[PBEsol] Fe3Co3Si2 (R3m), -4.5% biaxial strain in the (0001) plane: out-of-plane strain normal to (0001) = 3.580 %